DFT results

nine-layer rhombohedral BaRuO<sub>3</sub>, +3.6% shear deformation between [1-100] and [11-20] / DFT-r2SCAN / lowest optical phonon at the zone centre (negative if imaginary) 69.74 cm⁻¹
Li<sub>2</sub>Ba<sub>2</sub>ZrS<sub>5</sub> (space group C2/m) / DFT-PBEsol (remark: doubtful) / mean electronic relative permittivity 6.245 / long-wavelength refractive index (mean over directions) 2.499
MnCu<sub>4</sub>In (space group F-43m), +2% [110] uniaxial strain / DFT-r2SCAN / density 8.458 g/cm³ / mean distance to the nearest neighbour 2.568 Å / shortest distance from In to its first shell of neighbours 2.843 Å / longest distance from In to its first shell of neighbours 3.016 Å / mean transverse strain -0.609 %
BaSrPtBr (space group P2<sub>1</sub>/m) / HSEsol / elastic Debye temperature 154.7 K